First-principles data

Q: What does HSE06 on r²SCAN geometries give for an In atom (bonded to 5 O; to 6 O without the defect; 2.58 Å from the defect) at an O vacancy (charge +2; the missing O was bonded to 3 In and 1 Ga; nearest metals In at 2.2 Å, Ga at 2.3 Å, In at 2.5 Å, In at 2.6 Å and Ga at 3.8 Å) in amorphous indium gallium oxide with an atomic In:Ga ratio of 1:1 (remark: such values missed their lab check, which had only other elements; a learned potential made the glass)?
A: The ¹¹⁵In nuclear quadrupole coupling constant (C_Q) is 279 MHz.

Q: What does DFT (r2SCAN) give for an In atom (neighbours O at 2.07, 2.12, 2.13, 2.14 and 2.36 Å; nearest metal Zn at 3.20 Å; 2.57 Å from the defect) at an O vacancy (charge +2; the missing O was bonded to 1 In, 1 Ga and 1 Zn; nearest metals Zn at 2.3 Å, In at 2.6 Å, Ga at 2.7 Å, Zn at 3.2 Å and In at 3.4 Å) in InGaZnO4 in the amorphous phase (remark: such values missed their lab check, which had only other elements; a learned potential made the glass)?
A: The ¹¹⁵In nuclear quadrupole coupling constant (C_Q) is -153 MHz and the asymmetry parameter η of the electric field gradient tensor is 0.69.

Q: What does LAK on r²SCAN geometries give for an In atom (bonded to 5 O; 3.73 Å from the defect) at an O vacancy (charge 0; the missing O was bonded to 2 Ga and 1 Zn; nearest metals Ga at 1.5 Å, Ga at 1.6 Å, Zn at 2.1 Å, Zn at 3.4 Å and Ga at 3.5 Å) in amorphous In-Ga-Zn oxide (In:Ga:Zn = 1:2:1) (remark: such values missed their lab check, which had only other elements; a learned potential made the glass)?
A: The ¹¹⁵In nuclear quadrupole coupling constant (C_Q) is 230 MHz.

Q: What does HSE06 on r²SCAN geometries give for an In atom (bonded to 6 O; to 5 O without the defect; 2.64 Å from the defect) at interstitial H (charge -1; as a hydroxyl; nearest metals Zn at 2.5 Å, In at 2.6 Å, In at 2.6 Å, Zn at 2.9 Å and Ga at 3.0 Å) in amorphous 2:2:1 indium-gallium-zinc oxide (remark: such values missed their lab check, which had only other elements; a learned potential made the glass; metals trap two of the electrons, and in HSE06 such forms are almost never as stable as charge +1; includes a lasting rearrangement of the glass)?
A: The ¹¹⁵In nuclear quadrupole coupling constant (C_Q) is -127 MHz.